Calculated properties

Task: estimate the MS-PBEl result for InZr$_{3}$C$_{2}$ (P6$_{3}$/mmc).
Answer: calculated bandgap 0.00 eV

Task: estimate the r2SCAN meta-GGA result for tin monocarbide (SnC) (P6$_{3}$mc) (+1.6% axial strain in the [11$\bar{2}$0] direction).
Answer: unit-cell parameter a 3.571 Å, c 11.65 Å, ρ 6.684 g/cc, average nearest-neighbour interatomic distance 2.187 Å, shortest Sn–neighbor distance in the first coordination shell 2.186 Å and maximum first-shell bond length around tin 2.198 Å

Q: What does GFN1-xTB (tight binding) give for Ti2V2CN3 (Cmmm) (+3.6% uniaxial strain along [001], other dimensions held)?
A: The strain energy E$_{s}$ is 12.51 meV/atom and the tension-positive uniaxial stress is 12.35 GPa.

Task: estimate the revM11 result for C$_{2}$H$_{6}$Cl$_{5}$SeTa (Cmc2$_{1}$).
Answer: calculated bandgap 8.60 eV